Simulation summary

When Co2AlSi2 in P-3m1, no. 164 ((10-10)-plane biaxial strain: +1.5%, cell clamped out of plane) is calculated with HSE12s, the density of electronic states g(E) within roughly 0.2 eV on either side of the Fermi level is 0.222 states/eV per atom, the energy relative to the unstrained structure is 8.564 meV per atom and the mean biaxial stress (tension positive) is 7.524 GPa.

When CsRbNiO2 in Cmcm, no. 63 is calculated with r2SCAN50, the magnetic moment per atom is 0.40 μB/atom.